DFT results

crystal & symmetry & functional & result \\
\hline
V2MoRh9 & R3m & r2SCAN & mean Bader basin volume (V) 9.2 Å³; mean Bader basin volume (Mo) 12.3 Å³; mean Bader basin volume (Rh) 14.8 Å³ \\
CaPdAgSn & F-43m & r2SCAN & mean Bader basin volume (Ca) 12.5 Å³; mean Bader basin volume (Pd) 22.9 Å³; mean Bader basin volume (Ag) 21.4 Å³; mean Bader basin volume (Sn) 23.9 Å³ \\
MgV2Te2O10 & P-1 & r2SCAN & mean Bader basin volume (Mg) 4.8 Å³; mean Bader basin volume (V) 6.5 Å³; mean Bader basin volume (Te) 16.4 Å³; mean Bader basin volume (O) 13.1 Å³ \\
Ag2Pd2RhO6 & C2/m & r2SCAN & mean Bader basin volume (Ag) 23.7 Å³; mean Bader basin volume (Pd) 11.9 Å³; mean Bader basin volume (Rh) 11.8 Å³; mean Bader basin volume (O) 11.7 Å³ \\
KMnCrCl5 & C2/c & r²SCAN+U+rVV10 & mean Bader basin volume (K) 21.4 Å³; mean Bader basin volume (Mn) 14.0 Å³; mean Bader basin volume (Cr) 12.0 Å³; mean Bader basin volume (Cl) 31.9 Å³ \\
HfCu9In2 & R-3m & r2SCAN & mean Bader basin volume (Hf) 14.9 Å³; mean Bader basin volume (Cu) 12.9 Å³; mean Bader basin volume (In) 18.0 Å³ \\
Mg6AuZn & I4/mmm & r2SCAN & mean Bader basin volume (Mg) 14.6 Å³; mean Bader basin volume (Au) 40.7 Å³; mean Bader basin volume (Zn) 30.5 Å³ \\
ZnIn5 & P-6m2 & r2SCAN & mean Bader basin volume (Zn) 19.1 Å³; mean Bader basin volume (In) 25.7 Å³ \\
BaMg2CoGa & P4/mmm & r2SCAN & mean Bader basin volume (Ba) 29.9 Å³; mean Bader basin volume (Mg) 11.1 Å³; mean Bader basin volume (Co) 38.6 Å³; mean Bader basin volume (Ga) 28.0 Å³ \\
Sc2Au8Al & Immm & r2SCAN & mean Bader basin volume (Sc) 10.2 Å³; mean Bader basin volume (Au) 21.4 Å³; mean Bader basin volume (Al) 6.3 Å³ \\
TlMn(SeO4)2 & C2/m & r2SCAN & mean Bader basin volume (Tl) 31.0 Å³; mean Bader basin volume (Mn) 7.7 Å³; mean Bader basin volume (Se) 8.6 Å³; mean Bader basin volume (O) 15.9 Å³ \\
BaAlBi2 & Cmcm & r²SCAN+rVV10 & mean Bader basin volume (Ba) 30.8 Å³; mean Bader basin volume (Al) 15.8 Å³; mean Bader basin volume (Bi) 43.7 Å³ \\